Simulation summary

Task: estimate the HSE06 on r2SCAN geometries result for an O atom (bonded to 2 In and 1 Ga at 1.83 to 2.13 Å) in a-InGaZnO4 cooled at a rate of 270 × 10¹² K/s (no defects, quench #1) (remark: such values missed their lab check; a learned potential made the glass; the sign means little, as η is near 1).
Answer: ¹⁷O quadrupolar coupling constant C_Q 4.84 MHz